## SrGe5Te6 in C2/m
HSE results
⟨dNN⟩ (Ge site, 6-fold coordination): 3.038 Å